Relaxed structures from a DFT study of interstitial O near the interface of amorphous Al2O3 on amorphous InGa3Zn2O8

They can include metastable forms and reference structures, such as a clean host or a free molecule. Learned potentials proposed many of the starting structures, and made any amorphous part.

A periodic cell (Al52Ga30In10O159Zn20, charge -2), relaxed in r2SCAN:
271
Lattice="11 0 0 0 11 0 0 0 25.3497" pbc="T T T"
Ga 8.367 3.912 0.242
O 7.891 9.36 0.235
O 0.297 9.91 0.304
In 2.508 3.906 0.436
Zn 7.611 0.316 0.71
Zn 3.607 0.671 0.688
O 5.639 7.193 0.769
Ga 9.605 9.072 0.95
Ga 5.545 5.222 0.954
Ga 3.441 7.349 1.006
O 3.691 5.476 1.14
O 8.956 5.473 1.147
O 5.81 3.166 1.216
In 10.985 6.193 1.224
O 1.522 7.729 1.184
O 8.978 2.819 1.614
O 3.01 2.293 1.667
Zn 10.924 2.875 1.719
O 3.319 10.105 1.746
O 0.37 0.996 1.777
Zn 1.472 9.697 1.919
O 6.308 0.307 2.149
O 9.023 10.54 2.143
O 0.81 4.484 2.293
O 9.9 7.776 2.348
Ga 6.061 2.042 2.617
O 6.029 5.479 2.783
Zn 8.329 6.349 2.813
O 3.948 7.828 2.773
O 7.298 7.977 3.091
Ga 10.323 0.356 3.188
Zn 8.704 3.57 3.339
Ga 5.649 7.27 3.267
Ga 2.854 1.993 3.449
Ga 3.887 9.852 3.477
In 7.342 9.996 3.479
O 0.423 9.82 3.616
O 4.685 2.475 3.871
Zn 4.855 4.508 3.924
O 1.056 6.763 3.86
O 7.296 2.323 3.968
Ga 1.334 4.852 4.033
Ga 10.764 8.059 3.977
O 2.862 0.329 4.127
O 10.014 1.858 4.26
O 8.711 5.161 4.324
Zn 2.897 7.154 4.406
O 5.48 9.819 4.388
O 1.783 2.972 4.515
O 3.178 5.203 4.642
O 8.742 10.629 4.941
O 5.197 7.237 5.106
O 3.076 8.935 5.087
Zn 1.667 10.291 5.177
Ga 8.344 1.448 5.285
Ga 5.545 2.344 5.59
O 5.943 4.175 5.61
O 10.063 7.96 5.641
O 0.564 4.74 5.747
Zn 10.743 2.955 5.796
Ga 4.825 8.896 6.01
O 6.728 1.1 6.241
In 7.83 4.91 6.275
Zn 4.86 5.864 6.343
O 8.849 2.799 6.523
In 2.505 3.857 6.471
Zn 10.797 6.306 6.614
O 4.067 2.382 6.708
In 9.109 9.47 6.738
O 0.591 10.231 6.709
O 7.048 8.993 7.092
O 4.689 10.458 7.061
O 1.019 2.557 7.319
O 9.238 5.716 7.475
O 1.38 7.045 7.472
O 6.347 5.984 7.573
Ga 6.497 10.714 7.648
Zn 1.448 0.651 7.706
O 3.697 5.085 7.671
O 4.289 8.034 7.785
Ga 0.88 8.726 7.845
O 8.559 0.051 8.154
Ga 4.438 1.827 8.422
In 8.072 2.151 8.514
O 10.15 8.869 8.587
Zn 2.969 6.714 8.652
Ga 3.92 9.764 8.684
O 3.107 0.663 8.839
O 6.12 1.186 8.816
In 6.226 7.711 8.796
O 7.119 3.954 8.892
Ga 5.431 4.746 8.85
O 2.106 9.378 8.989
Ga 0.325 2.819 9.077
O 0.126 0.956 9.188
Zn 8.766 5.169 9.26
O 9.621 3.305 9.498
O 5.691 9.703 9.516
O 4.456 3.245 9.601
O 1.63 3.946 9.738
O 4.916 6.204 9.89
Ga 9.71 10.885 9.938
O 7.829 6.996 9.957
Ga 9.473 7.839 9.997
O 10.271 6.249 10.276
Zn 1.862 10.944 10.315
Zn 6.383 0.23 10.628
O 8.299 1.047 10.579
O 2.409 6.896 10.669
Ga 3.05 3.27 10.773
O 9.238 9.329 11.076
In 0.893 5.408 11.155
O 3.243 9.795 11.247
O 0.241 10.823 11.386
O 2.419 1.693 11.473
In 9.121 2.691 11.658
Ga 4.265 6.372 11.65
O 10.963 3.624 11.941
Zn 7.654 6.237 11.851
Ga 2.345 8.375 11.878
O 3.44 4.634 11.982
O 5.315 0.98 12.056
O 7.97 4.366 12.145
O 5.909 7.053 12.249
Zn 3.627 0.197 12.5
Ga 10.388 9.683 12.56
Ga 0.974 1.39 12.699
O 0.723 8.343 12.854
O 10.146 1.378 13.021
O 3.43 7.432 13.052
O 0.784 5.608 13.256
Ga 6.059 1.827 13.454
O 8.286 7.248 13.478
O 1.944 10.986 13.521
Ga 6.651 8.158 13.578
O 5.785 3.614 13.706
Al 0.126 4.03 13.715
Zn 3.935 4.123 13.748
O 7.868 2.124 13.751
O 6.543 9.962 13.824
Al 7.675 3.992 13.866
O 1.318 2.724 13.953
Al 0.76 7.076 14.153
O 9.71 10.089 14.217
O 9.498 4.123 14.479
Ga 9.342 1.046 14.653
Al 3.692 7.495 14.865
O 7.29 5.351 14.972
O 4.088 5.673 15.041
O 10.36 7.309 15.132
O 5.692 7.559 15.127
O 3.347 9.3 15.137
O 5.447 1.309 15.177
Al 8.722 6.527 15.21
Al 1.984 10.46 15.182
O 2.027 6.853 15.315
Al 6.451 10.81 15.337
O 3.212 3.412 15.526
Al 9.909 8.974 15.604
Al 5.714 5.763 15.743
Al 1.439 2.516 15.757
O 0.769 4.298 15.813
O 8.063 0.342 15.942
O 10.513 1.979 15.92
Al 2.44 5.147 15.853
O 8.287 8.226 16.001
O 0.569 9.682 16.036
O 2.236 0.955 16.056
Al 4.739 2.706 16.184
Al 9.873 3.721 16.311
O 5.716 4.125 16.627
O 5.733 9.774 16.551
Al 6.653 8.205 16.72
O 9.047 5.316 16.799
Al 4.057 9.343 16.779
O 8.139 2.94 16.867
O 4.029 7.626 17.029
Al 7.393 4.537 17.217
O 6.633 6.409 17.226
Al 8.023 1.294 17.46
O 2.571 5.301 17.603
O 2.87 10.193 17.649
O 4.309 1.92 17.67
O 1.577 2.605 17.769
Al 1.071 9.63 17.79
Al 2.682 1.031 17.913
O 10.371 3.553 18.181
Al 2.862 6.969 18.152
O 1.433 7.97 18.243
O 6.595 0.673 18.32
O 10.299 9.171 18.345
Al 1.235 4.351 18.39
O 9.397 0.896 18.513
Al 10.967 1.868 18.503
O 6.954 8.579 18.453
O 0.942 0.264 18.583
O 0.205 5.769 18.705
Al 9.52 5.101 18.945
Al 7.323 6.856 18.906
O 7.595 4.802 19.013
Al 10.789 7.495 19.013
O 9.054 6.888 19.139
Al 5.173 1.589 19.204
Al 6.455 10.103 19.339
Al 9.512 10.337 19.41
O 3.423 0.955 19.695
O 4.807 9.376 19.653
O 3.528 6.806 19.769
O 6.027 2.938 20.127
O 1.989 4.243 20.088
O 6.049 6.467 20.093
O 0.533 1.952 20.238
O 8 10.125 20.254
Al 1.058 0.206 20.477
Al 6.254 4.723 20.477
O 5.761 0.497 20.617
Al 4.982 7.844 20.628
O 2.159 9.767 20.613
O 9.838 4.712 20.686
O 0.235 7.548 20.74
Al 3.846 10.493 20.677
Al 3.022 5.51 20.828
O 10.482 10.448 20.844
Al 1.396 3.036 21.26
O 4.458 4.638 21.406
Al 6.632 1.841 21.469
Al 0.102 5.849 21.521
Al 1.793 8.173 21.547
O 6.306 8.579 21.662
O 1.865 6.259 21.925
O 3.665 8.195 21.887
Al 7.675 9.568 21.902
O 8.319 2.345 21.974
O 7.264 4.888 22.023
Al 8.946 4.207 22.147
O 1.106 0.463 22.286
O 2.785 2.475 22.277
O 0.483 3.975 22.401
O 3.999 10.926 22.497
Al 10.713 10.224 22.617
Al 4.223 3.429 22.677
O 9.176 9.071 22.73
O 9.867 6.04 22.791
O 7.18 0.097 22.865
O 5.707 2.478 22.852
Al 2.582 0.847 23.06
O 0.911 8.878 23.061
Al 6.654 5.773 23.442
Al 8.514 1.358 23.46
O 5.08 6.397 23.486
Al 4.303 7.926 23.482
Al 5.46 10.802 23.537
Al 9.326 7.488 23.555
O 10.024 0.492 23.903
O 9.313 3.766 23.949
Al 0.081 3.978 24.074
O 7.658 7.113 24.052
O 5.464 9.15 24.181
O 4.114 3.51 24.442
O 2.975 8.041 24.643
O 2.158 0.569 24.714
Al 5.763 2.598 24.777
O 6.698 4.58 24.831
Al 1.145 8.418 24.792
O 5.157 0.878 24.895
O 7.584 1.909 24.872
O 0.977 5.181 24.981
O 10.351 7.72 24.994
O 0.556 2.614 25.103
Al 6.664 8.195 25.09
Al 0.453 0.768 25.26

A periodic cell (Al52Ga30In10O159Zn20, charge -2), relaxed in r2SCAN:
271
Lattice="11 0 0 0 11 0 0 0 25.3497" pbc="T T T"
O 7.848 9.338 0.24
Ga 8.327 3.906 0.283
O 0.272 9.881 0.291
In 2.494 3.871 0.439
Zn 7.529 0.291 0.705
Zn 3.586 0.65 0.661
O 5.618 7.185 0.804
Ga 9.569 9.062 0.941
Ga 5.518 5.219 0.958
Ga 3.401 7.32 1.006
O 5.768 3.161 1.21
O 8.925 5.449 1.234
O 3.662 5.452 1.152
In 10.961 6.157 1.23
O 1.489 7.698 1.189
O 2.974 2.256 1.673
O 8.934 2.805 1.656
Zn 10.883 2.826 1.738
O 3.271 10.083 1.724
O 0.338 0.944 1.79
Zn 1.419 9.687 1.91
O 8.963 10.521 2.147
O 6.255 0.314 2.186
O 0.771 4.434 2.317
O 9.86 7.772 2.339
Ga 6.026 2.062 2.616
O 5.98 5.466 2.805
Zn 8.305 6.392 2.838
O 3.887 7.798 2.782
Ga 10.265 0.33 3.188
O 7.241 7.966 3.16
Zn 8.652 3.666 3.316
Ga 5.591 7.254 3.289
Ga 2.809 1.976 3.454
Ga 3.82 9.822 3.452
In 7.265 9.985 3.491
O 0.37 9.793 3.614
O 4.634 2.5 3.862
Zn 4.768 4.538 3.929
O 0.95 6.683 3.877
O 7.257 2.408 3.954
Ga 10.71 8.034 3.974
O 2.837 0.308 4.127
Ga 1.254 4.774 4.076
O 10.002 1.825 4.295
O 8.691 5.209 4.366
Zn 2.793 7.098 4.366
O 5.389 9.74 4.4
O 1.737 2.909 4.569
O 3.09 5.162 4.674
O 8.669 10.639 4.927
O 2.923 8.892 5.049
O 5.091 7.188 5.13
Ga 8.305 1.479 5.219
Zn 1.584 10.334 5.157
Ga 5.486 2.404 5.559
O 5.896 4.214 5.637
O 10.005 7.943 5.634
O 0.512 4.656 5.821
Zn 10.694 2.868 5.894
Ga 4.593 8.82 5.988
O 6.64 1.079 6.089
In 7.8 4.942 6.289
Zn 4.798 5.839 6.409
O 8.748 2.807 6.511
In 2.434 3.819 6.534
Zn 10.749 6.289 6.609
O 4.031 2.382 6.713
In 9.143 9.534 6.72
O 0.498 10.248 6.685
O 4.526 10.421 7.001
O 7.096 9.128 7.209
O 1.386 7.017 7.398
Ga 6.307 10.766 7.392
O 0.959 2.418 7.457
O 9.235 5.649 7.528
O 6.319 6.004 7.622
O 3.638 5.062 7.732
Zn 1.443 0.513 7.839
O 4.219 8.021 7.789
Ga 0.856 8.681 7.759
O 8.887 0.202 8.093
Ga 4.437 1.874 8.429
In 8.051 2.176 8.502
O 10.129 8.725 8.469
O 6.127 1.137 8.677
Zn 2.888 6.663 8.721
Ga 3.85 9.759 8.688
In 6.208 7.79 8.808
O 2.003 9.563 8.836
O 3.153 0.712 8.932
Ga 5.457 4.807 8.933
O 7.14 3.984 9.012
Ga 0.381 2.746 9.235
Zn 8.774 5.159 9.326
O 9.652 3.209 9.531
O 4.51 3.266 9.608
O 5.493 9.674 9.623
O 0.255 0.862 9.697
O 1.623 3.957 9.838
Ga 9.59 10.924 9.83
O 4.898 6.299 9.93
O 7.843 7.219 9.954
Ga 9.555 7.87 9.992
Zn 1.905 0.06 10.42
O 8.18 0.994 10.518
O 10.102 6.198 10.495
Zn 6.286 0.218 10.569
O 2.108 6.912 10.568
Ga 3.113 3.33 10.803
O 9.84 9.469 11.001
In 0.822 5.377 11.315
O 2.926 9.737 11.304
O 2.384 1.789 11.522
In 9.117 2.612 11.647
Ga 4.543 6.368 11.761
O 3.74 4.641 11.929
Zn 7.997 6.284 11.879
Ga 2.176 8.198 11.924
O 5.17 0.992 11.956
O 10.913 3.594 12.105
O 8.104 4.389 12.158
O 6.173 6.935 12.364
Zn 3.614 0.066 12.539
O 10.236 1.058 12.715
Ga 1.005 1.598 12.802
O 3.571 7.482 12.941
Ga 9.927 9.117 12.903
O 8.531 7.9 12.963
O 0.579 8.116 12.952
Ga 5.995 1.849 13.315
O 1.377 5.379 13.341
O 7.831 1.96 13.38
O 1.906 0.063 13.464
Ga 6.772 8.275 13.534
O 5.886 3.636 13.709
Zn 3.981 4.211 13.746
O 6.554 10.077 13.704
Al 7.75 3.958 13.848
Al 0.035 4.162 13.892
O 10.093 5.712 14.098
O 1.117 2.716 14.174
Al 0.594 6.789 14.29
Ga 9.31 1.097 14.439
O 9.746 10.133 14.431
O 9.431 3.306 14.649
O 7.522 5.495 14.785
Al 3.71 7.51 14.808
O 4.217 5.734 15.004
O 5.807 7.613 15.041
O 3.411 9.359 15.037
O 5.444 1.344 15.062
Al 2.056 10.558 15.123
Al 6.493 10.89 15.243
O 2.085 6.854 15.286
Al 9.076 6.445 15.42
O 3.269 3.473 15.472
Al 5.911 5.793 15.571
O 10.581 7.493 15.602
O 8.063 0.508 15.844
Al 2.501 5.175 15.828
Al 1.492 2.532 15.906
O 8.329 8.194 15.909
O 2.441 1.016 16.033
O 0.794 4.325 15.962
Al 10.027 9.103 15.974
Al 4.808 2.744 16.101
O 0.742 9.851 16.055
O 10.745 1.879 16.397
O 5.875 4.132 16.444
O 5.834 9.813 16.443
Al 9.895 3.524 16.471
Al 6.713 8.206 16.63
Al 4.159 9.402 16.663
O 9.109 5.2 16.83
O 4.096 7.696 16.962
O 8.179 2.914 17.086
O 6.705 6.386 17.156
Al 7.415 4.511 17.283
Al 8.066 1.238 17.475
O 4.47 2.01 17.637
O 2.66 5.335 17.59
Al 1.304 9.708 17.725
O 3.072 10.257 17.651
O 1.761 2.638 17.816
Al 2.85 1.099 17.902
Al 2.947 7.011 18.1
O 10.255 9.197 18.064
O 1.519 8.046 18.199
O 6.635 0.62 18.313
Al 0.029 1.806 18.338
O 10.47 3.569 18.28
Al 1.286 4.367 18.351
O 6.959 8.581 18.377
O 9.419 0.82 18.523
O 1.05 0.244 18.563
O 0.277 5.828 18.66
Al 10.845 7.548 18.826
Al 9.593 5.133 18.888
Al 7.351 6.871 18.852
O 7.631 4.868 19.034
O 9.105 6.935 19.003
Al 5.286 1.624 19.186
Al 6.495 10.082 19.314
Al 9.527 10.261 19.349
O 3.569 1.012 19.655
O 3.553 6.827 19.749
O 4.875 9.389 19.717
O 6.095 2.994 20.121
O 1.946 4.249 20.102
O 6.096 6.508 20.087
O 0.543 1.911 20.16
O 8.029 10.011 20.238
Al 1.053 0.205 20.438
Al 6.34 4.771 20.492
O 5.86 0.543 20.636
O 9.874 4.837 20.636
O 0.24 7.725 20.583
O 2.237 9.826 20.605
Al 4.995 7.844 20.656
Al 3.915 10.566 20.66
Al 2.994 5.519 20.789
O 10.514 10.369 20.772
Al 1.276 3.036 21.23
Al 0.012 6.095 21.331
O 4.438 4.672 21.415
Al 6.669 1.919 21.475
Al 1.815 8.228 21.493
O 1.762 6.279 21.82
O 6.289 8.553 21.753
O 3.649 8.143 21.902
Al 7.666 9.547 21.908
O 8.357 2.335 22.023
O 7.354 4.881 22.027
Al 9.134 4.205 22.163
O 1.076 0.443 22.258
O 2.702 2.52 22.278
O 0.158 3.675 22.412
O 4.003 10.972 22.485
Al 10.71 10.202 22.573
Al 4.183 3.436 22.655
O 9.925 6.116 22.723
O 9.18 9.064 22.725
O 5.694 2.507 22.844
O 7.188 0.048 22.912
Al 2.545 0.865 23.03
O 0.904 8.857 23.034
Al 6.692 5.736 23.441
Al 8.494 1.296 23.473
O 5.122 6.392 23.527
Al 4.295 7.897 23.491
Al 5.452 10.785 23.536
Al 9.322 7.488 23.557
O 10.02 0.459 23.9
O 9.274 3.911 24.044
Al 0.041 3.915 24.11
O 7.673 7.084 24.08
O 5.412 9.143 24.217
O 4.08 3.486 24.431
O 2.945 7.988 24.638
O 2.134 0.562 24.69
Al 5.747 2.603 24.761
Al 1.12 8.384 24.773
O 5.164 0.868 24.9
O 7.579 1.899 24.88
O 6.668 4.566 24.852
O 0.97 5.132 24.973
O 10.336 7.692 25.002
Al 6.63 8.162 25.079
Al 0.426 0.733 25.249
O 0.511 2.573 25.151

A periodic cell (Al52Ga30In10O159Zn20), relaxed in r2SCAN:
271
Lattice="11 0 0 0 11 0 0 0 25.3497" pbc="T T T"
Ga 8.357 3.897 0.222
O 7.865 9.376 0.218
O 0.276 9.904 0.289
In 2.501 3.896 0.444
Zn 7.58 0.333 0.715
Zn 3.596 0.665 0.679
O 5.598 7.191 0.722
Ga 9.58 9.085 0.928
Ga 5.53 5.231 0.954
Ga 3.429 7.339 1.001
O 8.948 5.458 1.127
O 5.778 3.183 1.206
O 3.673 5.465 1.156
In 10.978 6.187 1.242
O 1.507 7.726 1.193
O 8.974 2.803 1.593
O 2.974 2.273 1.673
Zn 10.917 2.856 1.702
O 3.279 10.101 1.738
O 0.354 0.975 1.778
Zn 1.428 9.704 1.916
O 8.982 10.549 2.132
O 6.266 0.328 2.16
O 0.787 4.455 2.305
O 9.856 7.787 2.321
Ga 6.022 2.069 2.607
Zn 8.285 6.383 2.736
O 5.993 5.497 2.788
O 3.92 7.811 2.777
O 7.248 7.983 3.086
Ga 10.278 0.362 3.18
Zn 8.686 3.624 3.271
Ga 5.611 7.274 3.326
Ga 2.794 1.974 3.452
Ga 3.833 9.85 3.462
In 7.28 9.999 3.462
O 0.369 9.815 3.619
O 4.625 2.501 3.845
O 7.266 2.412 3.932
Zn 4.755 4.542 3.872
O 0.94 6.71 3.853
Ga 10.692 8.055 3.961
Ga 1.261 4.803 4.059
O 2.823 0.315 4.152
O 9.993 1.859 4.279
O 8.708 5.212 4.255
Zn 2.785 7.125 4.311
O 5.412 9.755 4.387
O 1.743 2.942 4.56
O 3.103 5.203 4.653
O 8.672 10.653 4.91
O 2.961 8.887 5.047
Ga 8.298 1.488 5.218
O 5.168 7.203 5.157
Zn 1.588 10.281 5.175
Ga 5.468 2.409 5.541
O 5.866 4.224 5.585
O 10.029 7.983 5.642
O 0.527 4.707 5.805
Zn 10.666 2.943 5.862
Ga 4.641 8.834 5.974
O 6.629 1.103 6.087
In 7.773 4.962 6.142
Zn 4.773 5.829 6.388
O 8.729 2.853 6.48
In 2.436 3.851 6.503
Zn 10.762 6.326 6.611
O 4.027 2.411 6.715
In 9.112 9.527 6.698
O 0.558 10.261 6.757
O 4.549 10.418 7.003
O 7.072 9.126 7.166
O 0.952 2.482 7.422
O 9.182 5.673 7.377
Ga 6.333 10.793 7.401
O 1.297 7.086 7.521
O 6.303 5.956 7.6
Zn 1.497 0.614 7.736
O 3.604 5.089 7.735
O 4.235 8.014 7.791
Ga 0.774 8.749 7.924
O 8.801 0.267 7.977
Ga 4.43 1.886 8.423
In 8.05 2.23 8.48
O 10.027 8.938 8.628
O 6.124 1.171 8.688
Zn 2.875 6.716 8.675
In 6.226 7.779 8.735
Ga 3.874 9.743 8.678
O 3.135 0.696 8.857
Ga 5.477 4.797 8.924
O 2.055 9.434 9.003
O 7.158 4.001 9.113
Ga 0.377 2.738 9.196
Zn 8.815 5.208 9.177
O 9.669 3.227 9.53
O 0.278 0.855 9.62
O 4.497 3.275 9.623
O 5.541 9.684 9.597
Ga 9.643 10.825 9.622
O 1.622 3.931 9.867
O 7.851 7.146 9.858
O 4.967 6.26 9.963
O 10.332 6.229 10.062
Zn 1.925 0.025 10.346
Ga 9.519 7.867 10.296
Zn 6.325 0.238 10.542
O 8.258 0.941 10.488
O 2.344 6.888 10.741
Ga 3.119 3.329 10.825
O 9.956 9.58 11.016
In 0.782 5.387 11.183
O 3.082 9.853 11.327
O 2.468 1.735 11.499
In 9.14 2.519 11.617
Zn 7.572 6.1 11.566
Ga 4.312 6.422 11.689
Ga 2.267 8.371 11.942
O 5.361 1.073 12.029
O 3.568 4.655 12.046
O 10.974 3.398 12.114
O 8.173 4.362 12.092
O 9.105 7.273 12.231
O 6.053 6.993 12.354
Zn 3.705 0.237 12.527
Ga 1.055 1.553 12.75
O 10.34 0.775 12.788
Ga 10.148 9.711 12.866
O 3.545 7.532 13.022
O 8.549 8.399 13.011
O 0.712 8.479 13.029
O 0.655 5.648 13.255
Ga 6.235 1.85 13.411
O 1.995 0.077 13.5
Ga 6.65 8.323 13.495
O 8.104 2.058 13.608
O 6.052 3.666 13.697
Al 7.864 4.117 13.813
Zn 4.181 4.17 13.768
O 6.507 10.109 13.8
Al 0.159 4.061 13.858
O 1.349 2.753 14.054
Al 0.699 7.112 14.212
O 9.534 4.03 14.597
O 9.762 10.126 14.626
Ga 9.414 0.981 14.701
O 7.532 5.667 14.745
Al 3.753 7.534 14.849
O 4.233 5.736 15.016
O 5.502 1.399 15.115
O 5.809 7.656 15.095
O 3.434 9.342 15.114
Al 2.061 10.491 15.138
O 2.091 6.827 15.226
O 10.36 7.301 15.307
Al 6.444 10.884 15.354
O 3.317 3.465 15.499
Al 5.913 5.833 15.61
Al 8.808 6.525 15.723
Al 1.528 2.53 15.82
O 0.838 4.317 15.829
Al 2.541 5.166 15.833
O 10.559 1.939 15.921
O 8.014 0.437 15.958
Al 10.03 8.995 16.016
O 2.34 0.968 16.059
O 8.332 8.235 16.13
O 0.783 9.63 16.059
Al 4.822 2.743 16.169
Al 9.863 3.61 16.394
O 5.871 4.164 16.466
O 5.779 9.821 16.559
Al 6.665 8.248 16.748
Al 4.116 9.373 16.765
O 9.047 5.22 16.928
O 8.163 2.912 16.986
O 4.077 7.652 16.996
O 6.745 6.402 17.177
Al 7.376 4.462 17.372
Al 8.024 1.257 17.521
O 2.637 5.32 17.586
O 4.396 1.994 17.671
O 2.989 10.23 17.688
O 1.636 2.606 17.762
Al 1.249 9.65 17.788
Al 2.776 1.06 17.92
O 10.278 9.147 18.096
O 10.421 3.512 18.2
Al 2.934 6.981 18.152
O 1.491 7.984 18.265
O 6.604 0.647 18.362
Al 1.283 4.363 18.362
O 9.448 0.851 18.49
Al 0.014 1.835 18.524
O 6.937 8.562 18.484
O 0.991 0.247 18.575
O 0.216 5.765 18.599
Al 7.341 6.861 18.947
Al 9.558 5.093 18.966
Al 10.846 7.468 18.974
O 7.605 4.816 19.092
O 9.089 6.899 19.098
Al 5.215 1.591 19.228
Al 9.546 10.277 19.343
Al 6.46 10.084 19.406
O 3.478 0.98 19.679
O 4.803 9.374 19.651
O 3.553 6.805 19.774
O 6.06 2.933 20.14
O 1.979 4.265 20.077
O 6.048 6.462 20.1
O 0.563 1.93 20.24
O 8.054 10.121 20.233
Al 1.079 0.182 20.475
Al 6.232 4.721 20.539
O 5.781 0.482 20.642
Al 4.992 7.854 20.639
O 2.195 9.771 20.593
O 9.879 4.722 20.683
O 0.272 7.524 20.696
Al 3.874 10.506 20.68
Al 3.032 5.515 20.835
O 10.537 10.344 20.768
Al 1.396 3.049 21.254
O 4.457 4.615 21.397
Al 6.655 1.83 21.496
Al 1.817 8.178 21.543
Al 0.131 5.848 21.554
O 6.341 8.618 21.598
O 1.888 6.269 21.938
O 3.678 8.209 21.887
Al 7.703 9.595 21.897
O 8.338 2.358 21.969
O 7.274 4.895 22.038
Al 8.959 4.225 22.149
O 1.091 0.437 22.271
O 2.772 2.464 22.262
O 0.5 3.995 22.404
O 3.995 10.94 22.492
Al 10.716 10.199 22.593
Al 4.21 3.412 22.678
O 9.189 9.071 22.718
O 9.857 6.044 22.779
O 7.19 0.121 22.853
O 5.704 2.479 22.852
O 0.911 8.858 23.044
Al 2.565 0.837 23.054
O 5.075 6.396 23.427
Al 8.533 1.384 23.468
Al 6.651 5.777 23.453
Al 4.285 7.917 23.49
Al 5.459 10.812 23.529
Al 9.318 7.487 23.556
O 10.028 0.488 23.882
O 9.321 3.755 23.938
O 7.648 7.125 24.046
Al 0.086 3.968 24.081
O 5.456 9.15 24.146
O 4.095 3.501 24.437
O 2.956 8.025 24.641
O 2.147 0.553 24.705
Al 5.75 2.603 24.774
O 6.687 4.585 24.83
Al 1.129 8.405 24.789
O 5.16 0.875 24.899
O 7.576 1.926 24.868
O 0.967 5.173 24.996
O 10.342 7.713 24.988
O 0.555 2.598 25.096
Al 6.646 8.206 25.076
Al 0.443 0.754 25.249
